orthorhombic Fe6Pt5Ni [Immm, No. 71]
functional: SevenNet-0 (machine-learned potential)
ΔEf: -0.17 eV per atom